Formula  Functional  Closest atomic contact across the interface [Å]  Interface dipole potential step ΔV [eV]
cubic CoSi2(111)/monoclinic LuNbO4(22-1)  r2SCAN+rVV10  1.69  1.03